1. TiRh2Si in I4/mmm: rVV10 density of states within about 0.2 eV of the Fermi level 0.510 states/eV per atom, mean Fermi velocity 2.733 10⁵ m/s
2. TiV4Pt5 in P4/mmm: r²SCAN+SOC (remark: doubtful: it includes the strain energy of another functional's geometry) formation energy -0.67 eV per atom
3. K3MoO3F3 in R3, point defect Ta_Mo, 25% Ta substitution: DFT (r2SCAN) computed widest gap near the Fermi level 3.506 eV, computed gap between filled and empty levels 0.614 eV
4. Hf2RuSi2 in C2/m: PET-OMAD-S (machine-learned potential) formation energy -0.92 eV per atom
5. CaAg2Zn2 in I4/mmm, neutral Zn vacancy, 25-atom cell: DFT (LDA) density of states within about 0.4 eV of the Fermi level 0.454 states/eV per atom
6. FePt3Ga in C2/c, (100) surface, 8.7-Å-thick slab: hybrid DFT (HSE06) work function 4.95 eV
7. hexagonal GeO2, point defect P_Ge, 1 out of 9: DFT (r2SCAN) lattice constant a 4.975 Å, lattice constant c 5.652 Å, mean distance from the doped site to its 4 nearest neighbours 1.545 Å, change in volume per atom 0.164 %
8. Sc2NiAl in P4/mmm, (110) surface, 6.8-Å-thick slab: hybrid DFT (HSE06) (remark: doubtful: it includes the strain energy of another functional's geometry) surface energy 1.46 J/m²
9. LaRh2P2 in I4/mmm, (100) surface, 8.3-Å-thick slab: optB88-vdW computed band gap 0.00 eV
10. SrRh2Zn in R-3m, (11-20) surface, 10.9-Å-thick slab: r²SCAN+D3(BJ)-ATM surface energy 1.42 J/m²
11. GaAl2B2As5 in R3m, (11-20) surface, 3.8-Å-thick slab: rMS-RPBEl electron affinity 4.05 eV
12. MgAg2Sn in P4/mmm, neutral point defect Sn_Ag, 32-atom simulation cell: optB88-vdW density of states within about 0.4 eV of the Fermi level 0.320 states/eV per atom
13. Si2Te2I in P-1: PBEsol+D3(BJ) hole mass (harmonic mean over directions) 0.530 m_e
14. YCuSi in P63/mmc, point defect Al_Si, 1 out of 8: optPBE-vdW density of states within about 0.4 eV of the Fermi level 0.473 states/eV per atom
15. As5Te7I in P1, neutral As vacancy (site 4 of 5), 26-atom cell: r²SCAN+D3(BJ) mean outward shift of the defect site's first shell of neighbours -0.016 Å, largest shift of a host atom 0.367 Å
16. Rb2KRhF6 in Fm-3m, (110) surface, 12.6-Å-thick slab: DFT-PBEsol electron affinity 2.51 eV